Crystal, Symmetry, Case, Method, Remark, Surface energy [J/m2]
CaLaPt4In2, P-6m2, "(11-20) surface, 11.5 Å film", r2SCAN+SOC, doubtful: it includes the strain energy of another functional's geometry, 1.08
tetragonal NbVB, "I4/mmm, #139", "(100)-oriented surface, 4.9 Å film", HSE06, doubtful: it includes the strain energy of another functional's geometry, 3.59